Calculated properties

amorphous InGaZnO4, O atom (bonded to 2 In and 1 Ga; 3.17 Å from the defect) at an O vacancy (charge 0; the missing O was bonded to 2 Ga and 1 Zn; nearest metals Ga at 1.6 Å, Zn at 1.6 Å, Ga at 1.7 Å, Zn at 3.1 Å and In at 3.3 Å); r²SCAN (remark: such values missed their lab check; a learned potential made the glass); ¹⁷O C_Q 4.91 MHz; η (EFG) 0.71
a-InGaZnO (In:Ga:Zn = 4:2:3), O atom (bonded to 2 In, 1 Ga and 1 Zn at 1.96 to 2.32 Å), quenched sample no. 5, free of defects; LAK on r2SCAN geometries (remark: such values missed their lab check; a learned potential made the glass); ¹⁷O C_Q 2.74 MHz
amorphous In-Ga-Zn oxide (In:Ga:Zn = 2:1:2), O atom (bonded to 2 In, 1 Ga and 1 Zn; 3.87 Å from the defect) at an O vacancy holding one H (charge +1; as H on metal; the missing O was bonded to 3 In and 1 Ga; nearest metals Ga at 1.9 Å, In at 2.2 Å, In at 2.4 Å, In at 2.5 Å and Ga at 3.4 Å); LAK on r2SCAN geometries (remark: such values missed their lab check; a learned potential made the glass); ¹⁷O C_Q 0.92 MHz
a-InGaZnO (In:Ga:Zn = 1:3:6), O atom (bonded to 1 Ga and 3 Zn; 2.96 Å from the defect) at an O vacancy holding one H (charge -1; as H on metal; the missing O was bonded to 1 Ga and 3 Zn; nearest metals Ga at 1.8 Å, Zn at 1.9 Å, Zn at 2.2 Å, Zn at 2.6 Å and Zn at 3.3 Å); HSE06 on r2SCAN geometries (remark: such values missed their lab check; a learned potential made the glass; metals trap two of the electrons, and in HSE06 such forms are almost never as stable as charge +1); ¹⁷O C_Q 3.46 MHz
amorphous Ga-Zn oxide (Ga:Zn = 1:2), O atom (bonded to 1 Ga and 2 Zn; 3.55 Å from the defect) at an O vacancy holding one H (charge +1; as H on metal; the missing O was bonded to 2 Ga and 2 Zn; nearest metals Ga at 1.7 Å, Zn at 2.5 Å, Zn at 2.7 Å, Zn at 3.4 Å and Ga at 3.6 Å); HSE06 on r2SCAN geometries (remark: such values missed their lab check; a learned potential made the glass; includes a lasting rearrangement of the glass); ¹⁷O C_Q 5.72 MHz
In-Zn-O in the amorphous phase (In:Zn at. ratio 1:2), O atom (bonded to 4 In at 2.17 to 2.37 Å), quenched sample no. 2, free of defects; HSE06 on r2SCAN geometries (remark: such values missed their lab check; a learned potential made the glass); ¹⁷O C_Q 4.78 MHz
a-InGaZnO (In:Ga:Zn = 3:2:1), O atom (bonded to 1 In and 2 Ga at 1.86 to 2.13 Å), quenched sample no. 2, free of defects; LAK on r2SCAN geometries (remark: such values missed their lab check; a learned potential made the glass); ¹⁷O C_Q 5.91 MHz
In-Ga-O in the amorphous phase (In:Ga at. ratio 3:1), O atom (bonded to 4 In; 3.71 Å from the defect) at an O vacancy holding one H (charge +1; as H on metal; the missing O was bonded to 3 In and 1 Ga; nearest metals Ga at 1.7 Å, In at 2.2 Å, In at 2.5 Å, Ga at 3.3 Å and In at 3.4 Å); HSE06 on r2SCAN geometries (remark: such values missed their lab check; a learned potential made the glass); ¹⁷O C_Q -2.64 MHz
a-InGaZnO (In:Ga:Zn = 2:3:1), O atom (bonded to 1 In and 2 Ga; 2.58 Å from the defect) at an O vacancy (charge 0; the missing O was bonded to 2 In and 1 Ga; nearest metals In at 2.2 Å, In at 2.3 Å, Ga at 2.9 Å, In at 3.0 Å and Zn at 3.4 Å); LAK on r2SCAN geometries (remark: such values missed their lab check; a learned potential made the glass; it may ionize in a larger cell); ¹⁷O C_Q 5.23 MHz
a-InGaZnO (In:Ga:Zn = 1:1:2), O atom (bonded to 1 In, 1 Ga and 1 Zn; 2.79 Å from the defect) at an O vacancy holding one H (charge +1; as H on metal; the missing O was bonded to 1 In and 2 Zn; nearest metals Zn at 1.8 Å, In at 2.0 Å, Zn at 2.8 Å, Zn at 2.9 Å and Zn at 3.0 Å); LAK on r2SCAN geometries (remark: such values missed their lab check; a learned potential made the glass); ¹⁷O C_Q 5.94 MHz
a-InGaZnO (In:Ga:Zn = 5:1:6), O atom (bonded to 3 In and 1 Zn; 2.66 Å from the defect) at an O vacancy holding one H (charge -1; as H on metal; the missing O was bonded to 1 In, 1 Ga and 1 Zn; nearest metals In at 1.7 Å, In at 2.0 Å, In at 2.3 Å, Zn at 2.3 Å and Zn at 3.7 Å); HSE06 on r2SCAN geometries (remark: such values missed their lab check; a learned potential made the glass; the structure isn't a minimum in HSE06; metals trap two of the electrons, and in HSE06 such forms are almost never as stable as charge +1); ¹⁷O C_Q 2.81 MHz
amorphous Ga-Zn oxide (Ga:Zn = 1:1), O atom (bonded to 2 Ga and 2 Zn; 2.79 Å from the defect) at an O vacancy holding one H (charge -1; as H on metal; the missing O was bonded to 3 Ga; nearest metals Ga at 1.8 Å, Ga at 1.9 Å, Ga at 2.3 Å, Zn at 3.1 Å and Zn at 3.2 Å); HSE06 on r2SCAN geometries (remark: such values missed their lab check; a learned potential made the glass; metals trap two of the electrons, and in HSE06 such forms are almost never as stable as charge +1); ¹⁷O C_Q -2.53 MHz
In-Zn-O in the amorphous phase (In:Zn at. ratio 1:3), O atom (bonded to 3 In and 1 Zn; 3.56 Å from the defect) at an O vacancy holding two H (charge +2; as one H on metal and a hydroxyl; the missing O was bonded to 1 In and 3 Zn; nearest metals Zn at 1.9 Å, Zn at 1.9 Å, In at 2.4 Å, Zn at 2.5 Å and Zn at 3.0 Å); r²SCAN (remark: such values missed their lab check; a learned potential made the glass); ¹⁷O C_Q -0.99 MHz; η (EFG) 0.65
a-InGaZnO (In:Ga:Zn = 2:1:1), O atom (bonded to 1 In, 1 Ga and 1 Zn at 1.84 to 2.03 Å), quenched sample no. 3, free of defects; r²SCAN (remark: such values missed their lab check; a learned potential made the glass); ¹⁷O C_Q 3.73 MHz; η (EFG) 0.49
a-InGaZnO (In:Ga:Zn = 5:1:3), O atom (neighbours Ga at 1.87 Å (which has 3 O), In at 2.14 Å (6 O), In at 2.32 Å (5 O); 3.74 Å from the defect) at an O vacancy holding one H (charge -1; as H on metal; the missing O was bonded to 1 Ga and 2 Zn; nearest metals Zn at 2.0 Å, Zn at 2.0 Å, Ga at 2.1 Å, In at 2.6 Å and Ga at 3.3 Å); HSE06 on r2SCAN geometries (remark: such values missed their lab check; a learned potential made the glass; metals trap two of the electrons, and in HSE06 such forms are almost never as stable as charge +1); ¹⁷O C_Q 2.66 MHz; η (EFG) 0.77
In-Zn-O in the amorphous phase (In:Zn at. ratio 2:1), O atom (bonded to 4 In; 2.58 Å from the defect) at an O vacancy (charge +2; the missing O was bonded to 3 In; nearest metals In at 2.2 Å, In at 2.4 Å, In at 2.6 Å, In at 3.2 Å and Zn at 3.3 Å); LAK on r2SCAN geometries (remark: such values missed their lab check; a learned potential made the glass; the sign means little, as η is near 1); ¹⁷O C_Q -2.65 MHz
Ga-Zn-O in the amorphous phase (Ga:Zn at. ratio 5:1), O atom (bonded to 2 Ga at 1.80 to 1.82 Å), quenched sample no. 2, free of defects; LAK on r2SCAN geometries (remark: such values missed their lab check; a learned potential made the glass); ¹⁷O C_Q 4.56 MHz
a-InGaZnO (In:Ga:Zn = 10:1:1), O atom (bonded to 3 In and 1 Ga; 2.76 Å from the defect) at an O vacancy holding one H (charge +1; as H on metal; the missing O was bonded to 4 In; nearest metals In at 2.0 Å, In at 2.3 Å, In at 2.6 Å, In at 2.7 Å and Ga at 3.4 Å); r²SCAN (remark: such values missed their lab check; a learned potential made the glass; the sign means little, as η is near 1); ¹⁷O C_Q 2.14 MHz; η (EFG) 0.95
am-Ga₂O₃, O atom (of a hydroxyl; neighbours Ga at 1.86 Å (which has 5 O), Ga at 1.95 Å (5 O); H at 0.970 Å; 0.97 Å from the defect) at interstitial H (charge +1; as a hydroxyl; nearest metals Ga at 2.3 Å, Ga at 2.3 Å, Ga at 2.8 Å, Ga at 2.8 Å and Ga at 3.2 Å); LAK on r2SCAN geometries (remark: such values missed their lab check; a learned potential made the glass; the sign means little, as η is near 1); ¹⁷O C_Q 6.55 MHz; η (EFG) 0.97
In-Ga-O in the amorphous phase (In:Ga at. ratio 1:5), O atom (bonded to 1 In and 2 Ga; 3.39 Å from the defect) at an O vacancy (charge +2; the missing O was bonded to 2 In and 2 Ga; nearest metals Ga at 2.0 Å, In at 2.4 Å, In at 3.0 Å, Ga at 3.1 Å and In at 3.3 Å); r²SCAN (remark: such values missed their lab check; a learned potential made the glass; includes a lasting rearrangement of the glass); ¹⁷O C_Q 5.61 MHz; η (EFG) 0.43
am-In₂O₃, O atom (bonded to 3 In; 3.00 Å from the defect) at an O vacancy holding one H (charge +1; as H on metal; the missing O was bonded to 3 In; nearest metals In at 2.0 Å, In at 2.2 Å, In at 2.5 Å, In at 3.2 Å and In at 3.7 Å); HSE06 on r2SCAN geometries (remark: such values missed their lab check; a learned potential made the glass); ¹⁷O C_Q 5.18 MHz
a-InGaZnO (In:Ga:Zn = 3:1:1), O atom (bonded to 3 In and 1 Ga; 3.92 Å from the defect) at an O vacancy (charge 0; the missing O was bonded to 3 In and 1 Ga; nearest metals In at 2.1 Å, In at 2.1 Å, Ga at 2.2 Å, In at 2.4 Å and In at 2.6 Å); HSE06 on r2SCAN geometries (remark: such values missed their lab check; a learned potential made the glass; it may ionize in a larger cell); ¹⁷O C_Q 2.04 MHz
a-InGaZnO (In:Ga:Zn = 1:3:2), O atom (bonded to 1 Ga and 2 Zn; 3.33 Å from the defect) at an O vacancy (charge 0; the missing O was bonded to 3 Ga; nearest metals Ga at 1.4 Å, Ga at 1.6 Å, Ga at 3.3 Å, Zn at 3.3 Å and Zn at 3.3 Å); HSE06 on r2SCAN geometries (remark: such values missed their lab check; a learned potential made the glass); ¹⁷O C_Q 4.63 MHz
a-InGaZnO (In:Ga:Zn = 2:1:3), O atom (bonded to 2 In and 1 Zn at 1.92 to 2.08 Å), quenched sample no. 2, free of defects; HSE06 on r2SCAN geometries (remark: such values missed their lab check; a learned potential made the glass); ¹⁷O C_Q 5.34 MHz